DFT results

elementary step Rh(CH₂CHCH₂)(CO)₂* → Rh(CH₂CHCH)(CO)₂* + H* on H-covered Rh(111) with 9.9 preadsorbed H atoms per nm², periodic surface cell of 1.01 square nanometres by r²SCAN+rVV10//rev-vdW-DF2 (remark: the same calculation in rev-vdW-DF2 missed its lab check on clean surfaces' barriers; the barrier may be too high, as the path starts above the reactants' lowest state; the slab's lower magnetic state isn't used) -> barrier height from the adsorbed reactant to the transition state 1.03 eV, transition-state energy referenced to the vapour-phase reactant -2.49 eV, ΔΔE_TS (covered − clean, each vs. gas phase) 0.72 eV
reaction Ni(acac)* → Ni(CH3C(O)CHC(CH2)O)* + H* on Al-terminated NiAl(100), acac: acetylacetonate by optB88-vdW//rev-vdW-DF2 (remark: the same calculation in rev-vdW-DF2 missed its lab check) -> barrier height from the adsorbed reactant to the transition state 0.76 eV
the reaction Al(C2H5)I2* → AlI2* + C2H5* on Al/Cu-terminated η2-CuAl(001) (axes b < c < a) by rev-vdW-DF2 (remark: this method missed its lab check) -> barrier height from the adsorbed reactant to the transition state 0.56 eV, transition-state energy referenced to the vapour-phase reactant -1.77 eV
CH₃CH₂CCHCCHCH(ads) → CHCHCCHC(ads) + C₂H₅(ads) on mixed-terminated (Co/Si) CoSi₂(110) by rev-vdW-DF2 (remark: this method missed its lab check) -> barrier height from the adsorbed reactant to the transition state 1.43 eV
the reaction CHCHCHCHCH* → CHCHCHCHC* + H* on Pt(111) by r²SCAN+rVV10//rev-vdW-DF2 (remark: the same calculation in rev-vdW-DF2 missed its lab check) -> barrier height from the adsorbed reactant to the transition state 0.42 eV
reaction Al(CH₃)₃* → Al(CH₃)₂* + CH₃* on the Al/Rh termination of RhAl(110) precovered by CH₂CHCH₂ at 3.0 per nm², periodic surface cell of 1.01 square nanometres by rev-vdW-DF2 (remark: this method missed its lab check on clean surfaces' barriers; the barrier may be too high, as the path starts above the reactants' lowest state; the saddle has no imaginary mode on a rigid slab; the layer rearranges into a higher form than its reference, and a lower one may exist) -> barrier height from the adsorbed reactant to the transition state 0.85 eV, activation energy of the reverse reaction from the separately adsorbed products 1.32 eV, transition-state energy referenced to the vapour-phase reactant -0.32 eV
reaction Al(N(CH3)2)3Cl* → Al(N(CH3)2)3* + Cl* on Al/Cu-terminated θ-CuAl2(101) by r²SCAN+rVV10//rev-vdW-DF2 (remark: the same calculation in rev-vdW-DF2 missed its lab check; the surface itself rearranges) -> barrier height from the adsorbed reactant to the transition state 0.82 eV
dissociation of adsorbed SiHCl₃ into adsorbed SiHCl₂ and adsorbed Cl on the Si-terminated (101̄2) surface of TaSi₂ precovered with 7.9 Cl per nm², periodic surface cell of 1.53 square nanometres by RPBE//rev-vdW-DF2 (remark: the surface itself rearranges; the layer rearranges into a lower form than its reference; the layer has a lower arrangement that the search missed; counts from the reactant's rearranged layer; the top may be too high, as its layer is in a higher form than the reactant's; may include a further rebuilding of the surface; the reactant is unbound in this method, so this means little) -> barrier height from the adsorbed reactant to the transition state 2.92 eV